First-principles data

SbScTe₃ (R3m) by HSE06 => theoretical direct band gap 1.01 eV
AgBi5S8 (C2/m), (10-2) surface by r2SCAN => surface formation energy 0.3 J/m^2
Y12Ni6Pb (Im-3) by PBEsol => magnetic moment 0.0 μ_B/atom
Sb2O5 (C2/c) by r2SCAN => density 6.65 g/cm³, signed distance to the hull of all other phases (positive above) -127 meV atom⁻¹, E_coh per atom 4.17 eV/atom [experiment: density 6.7 g/cm³, cohesive energy 4.2 eV per atom]
Au₆Ga₃Sr₂ (R-3c) by r2SCAN => ΔEf -0.6 eV/atom
CuY₃(110) surface (Pnma) by r2SCAN => vacuum work function 3.3 eV
CoNi (R-3m), u: 7.7, double counting: fixed, bands: pbesol, kelvin: 600 by PBEsol+DMFT at 600 K with U = 7.7 eV and a fixed double counting => DMFT magnetic-ion character of the band-edge states (lesser of the two edge values, 0 if there is no gap or a broad band defines it) 0.00 %
Ba₃In₂Pd(100) surface (Pnma) by r2SCAN => vacuum work function 2.4 eV